Calculated properties

* gaseous HfCpCl, name: chloro(cyclopentadienyl)hafnium: B2GP-PLYP-D3(BJ)//ωB97X-D3(BJ) (remark: not checked against measurements) VDE of the anion 0.75 eV